Calculated properties

Compound; Symmetry; Functional; Reflectance at 450 nm [%]; Reflectance at 550 nm [%]; Reflectance at 633 nm [%]; Reflectance at 650 nm [%]
IrCuGa2; Cmme; DFT-r2SCAN; 52; 51; 53; 53
Rh8Pt3; C2/m; DFT-r2SCAN; 77; 81; 82; 82
intermetallic SrAg8Zn4; I4/mmm, no. 139; DFT-r2SCAN; 77; 81; 81; 81
Ca3AgAl3; C2/m; DFT-r2SCAN; 55; 61; 61; 62